MgHfTiO5 (Amm2, #38), -2.4% uniaxial strain along [001] by DFT (PBEsol) -> lattice constant a 10.21 Å, lattice constant b 3.892 Å, lattice constant c 9.740 Å, density 5.672 g/cm³, mean distance to the nearest neighbour 1.943 Å, shortest distance from Hf to its first shell of neighbours 1.954 Å